Simulation summary

crystal; symmetry; system; method; result
K2NaYCl6; No. 148; biaxially strained by -1.5% in the (0001) plane; GGA-PBEsol; theoretical minimum direct band gap 5.416 eV
Ti5Co4Pt; No. 123; -; rMS-RPBEl; "DOS within ~0.2 eV of EF 0.746 states/eV per atom; spin polarisation near the Fermi level 49.86 %; maximum local spin moment 1.086 Bohr magnetons"
Sr2ScTaO6; No. 123; +0.5% axial strain in the [001] direction; PET-MAD-S 1.6 (machine-learned potential); mean atomic volume 13 Å^3/atom
Ir3Ge; No. 221; -; SevenNet-l3i5 (machine-learned potential); mean atomic volume 15 Å^3/atom